Calculated properties

| formula | symmetry | case | method | result |
|---|---|---|---|---|
| In2Ni2Sr | C2/m | - | PET-OMat-S (machine-learned potential) | GH 24.52 GPa; Young's modulus (Voigt–Reuss–Hill average) 64.06 GPa; Poisson's ratio from the Hill-averaged bulk and shear moduli 0.306; polycrystalline longitudinal elastic wave velocity vl 3.643 km/s; transverse elastic wave velocity in the polycrystal 1.925 km/s; elastic Debye temperature θD 229.3 K |
| Zr4AlN5 | R-3m | - | MACE-MPA-0 (machine-learned potential) | GH 112.4 GPa; Young's modulus (Voigt–Reuss–Hill average) 290.6 GPa; elastic stiffness coefficient c11 363.1 GPa; elastic stiffness coefficient c12 164.0 GPa; elastic stiffness coefficient c13 161.1 GPa; elastic stiffness coefficient c33 404.6 GPa |
| Sb2S7 | P-1 | - | PET-OMAD-S+D3(BJ) (machine-learned potential) | GH 10.58 GPa; Young's modulus (Voigt–Reuss–Hill average) 27.18 GPa; Poisson's ratio from the Hill-averaged bulk and shear moduli 0.285 |
| SnBa3O5 | P-43m | same cell size and shape as Ba3GeO5 | MACE-MPA-0 (machine-learned potential) | GH 19.82 GPa; Young's modulus (Voigt–Reuss–Hill average) 55.32 GPa; elastic stiffness coefficient c11 103.0 GPa; elastic stiffness coefficient c12 81.08 GPa; elastic stiffness coefficient c44 29.45 GPa; Poisson's ratio from the Hill-averaged bulk and shear moduli 0.396 |
| Al2ZnGeN4 | I-42m | - | PET-MAD-S 1.6 (machine-learned potential) | GH 119.7 GPa; Young's modulus (Voigt–Reuss–Hill average) 297.7 GPa; elastic stiffness coefficient c11 286.8 GPa; elastic stiffness coefficient c12 144.7 GPa; elastic stiffness coefficient c13 149.5 GPa; elastic stiffness coefficient c33 283.6 GPa |
| Ru5Cr | Cmmm | - | MACE-MPA-0 (machine-learned potential) | GH 177.0 GPa; Young's modulus (Voigt–Reuss–Hill average) 441.8 GPa; Poisson's ratio from the Hill-averaged bulk and shear moduli 0.248; polycrystalline longitudinal elastic wave velocity vl 6.857 km/s; transverse elastic wave velocity in the polycrystal 3.970 km/s; elastic Debye temperature θD 547.8 K |
| ZnCdMgSe3 | Imm2 | - | PET-OMAD-S (machine-learned potential) | GH 17.40 GPa; Young's modulus (Voigt–Reuss–Hill average) 47.01 GPa; Poisson's ratio from the Hill-averaged bulk and shear moduli 0.351; polycrystalline longitudinal elastic wave velocity vl 3.985 km/s; transverse elastic wave velocity in the polycrystal 1.910 km/s; elastic Debye temperature θD 217.3 K |
| NiPd2Fe8Mn | Pmm2 | - | PET-OMat-S (machine-learned potential) | GH 57.89 GPa; Young's modulus (Voigt–Reuss–Hill average) 150.3 GPa; Poisson's ratio from the Hill-averaged bulk and shear moduli 0.298; polycrystalline longitudinal elastic wave velocity vl 4.801 km/s; transverse elastic wave velocity in the polycrystal 2.575 km/s; elastic Debye temperature θD 371.3 K |
| GaIn3BP5 | R3m | - | PET-OMat-S (machine-learned potential) | GH 30.06 GPa; Young's modulus (Voigt–Reuss–Hill average) 78.45 GPa; elastic stiffness coefficient c11 96.74 GPa; elastic stiffness coefficient c12 51.53 GPa; elastic stiffness coefficient c13 40.00 GPa; elastic stiffness coefficient c33 153.9 GPa |
| CrP2 | P-6m2 | - | SevenNet-l3i5 (machine-learned potential) | GH 38.75 GPa; Young's modulus (Voigt–Reuss–Hill average) 108.0 GPa; elastic stiffness coefficient c11 157.3 GPa; elastic stiffness coefficient c12 136.4 GPa; elastic stiffness coefficient c13 153.0 GPa; elastic stiffness coefficient c33 531.0 GPa |
| BiPbRb | P63mc | - | DFT-PBEsol | GH 9.65 GPa; Young's modulus (Voigt–Reuss–Hill average) 24.73 GPa; elastic stiffness coefficient c11 33.01 GPa; elastic stiffness coefficient c12 15.42 GPa; elastic stiffness coefficient c13 12.42 GPa |
| ZnV3N2 | P63/mmc | - | PET-MAD-S 1.6 (machine-learned potential) | GH 101.5 GPa; Young's modulus (Voigt–Reuss–Hill average) 255.2 GPa; elastic stiffness coefficient c11 298.3 GPa; elastic stiffness coefficient c12 99.45 GPa; elastic stiffness coefficient c13 120.2 GPa; elastic stiffness coefficient c33 303.6 GPa |
| AgMoCl6 | R-3 | - | PET-OMat-S (machine-learned potential) | GH 5.52 GPa; Young's modulus (Voigt–Reuss–Hill average) 14.62 GPa; elastic stiffness coefficient c11 19.59 GPa; elastic stiffness coefficient c12 8.25 GPa; elastic stiffness coefficient c13 10.33 GPa; elastic stiffness coefficient c33 32.70 GPa |
| PtPd3CoMn5 | P4mm | - | MACE-MPA-0 (machine-learned potential) | GH 51.82 GPa; Young's modulus (Voigt–Reuss–Hill average) 140.1 GPa; Poisson's ratio from the Hill-averaged bulk and shear moduli 0.352; polycrystalline longitudinal elastic wave velocity vl 4.851 km/s; transverse elastic wave velocity in the polycrystal 2.317 km/s; elastic Debye temperature θD 317.5 K |
| Al8P3Sb5 | P3m1 | - | PET-OMAD-S (machine-learned potential) | GH 28.92 GPa; Young's modulus (Voigt–Reuss–Hill average) 74.78 GPa; elastic stiffness coefficient c11 98.01 GPa; elastic stiffness coefficient c12 43.18 GPa; elastic stiffness coefficient c13 35.11 GPa; elastic stiffness coefficient c33 119.7 GPa |
| Pt2Pb3Se3Te2 | R-3m | - | PET-OMat-S (machine-learned potential) | GH 24.57 GPa; Young's modulus (Voigt–Reuss–Hill average) 64.90 GPa; elastic stiffness coefficient c11 99.50 GPa; elastic stiffness coefficient c12 38.88 GPa; elastic stiffness coefficient c13 50.31 GPa; elastic stiffness coefficient c33 69.34 GPa |